crystal	functional	remark	result	experiment
F-43m ZnSe(110) on Fd-3m Ge(110)	DFT-HSE06	this method missed its lab check	CBO (ZnSe − Ge) 0.09 eV	the interface of Ge with ZnSe: conduction band offset 0.51 eV (in size, average value, amorphous and crystalline Ge, photoemission)
CdS(110) (F-43m)/CdSe(110) (F-43m)	r²SCAN+rVV10 with HSE06 band edges	this method missed its lab check	CBO (CdS − CdSe) 0.13 eV	-
Pa-3 PtAs2(100) on F-43m GaSb(100)	r²SCAN+rVV10 with HSE06 band edges	-	CBO (PtAs₂ − GaSb) -0.09 eV	-
F-43m ZnS(110) on I-42d CuAlS2(110)	r²SCAN+rVV10	this method missed its lab check	CBO (ZnS − CuAlS₂) -0.51 eV	-